HSE gives interstitial C near the interface of SiO2 on the polar faces of 4H-SiC (model 3) (0.9 Å into the amorphous SiO2 from interface 1, the Si face, (0001), of 4H-SiC against SiO2, bonded to 1 C + 1 H at charge +2, bonded to 1 C + 1 H + 1 Si at charge -2) (remark: one site in one model; one charge is only metastable; the defect moves or rebonds away from this site; this method missed its lab check) a vertical (-2 → -1) level relative to the valence band maximum of 4H-SiC of 3.38 eV, a Franck-Condon relaxation energy in charge state -1 after the vertical transition from -2 of 0.44 eV and a mass-weighted displacement ΔQ between charge states -1 and -2 of 1.4 amu^½ Å.